amorphous In2O3, In atom (bonded to 6 O; 3.21 Å from the defect) at interstitial H (charge +1; as a hydroxyl; nearest metals In at 2.5 Å, In at 2.5 Å, In at 2.7 Å, In at 2.8 Å and In at 2.9 Å) by r2SCAN meta-GGA (remark: not checked against measurements; a learned potential made the glass; without the cell's charged background, about 0.2 eV higher per unit of positive charge; with the core hole its sign may differ) => In 1s BE shift (initial state only) vs. mean In BE of the defect-free film -0.25 eV, In 1s binding energy shift in the initial-state approximation, relative to the same atom without the defect 0.21 eV